With r²SCAN+rVV10//rev-vdW-DF2, we obtain for adsorbed SiH₃N(CH₃)₂ splitting into adsorbed N(CH₃)₂ and SiH₃ on Co/Si-terminated CoSi(100) predosed with 0.6 iPr-dad per nm² (1.56 nm² cell, iPr-dad: 1,4-diisopropyl-1,4-diazabutadiene) (remark: the same calculation in rev-vdW-DF2 missed its lab check on clean surfaces' barriers; the energy of spin polarization is rev-vdW-DF2's; only an estimate, as no saddle converged; the slab's lower magnetic state isn't used; the clean surface's cell may differ in width) an energy of the transition state less that on the clean surface, both relative to the gas of 0.29 eV.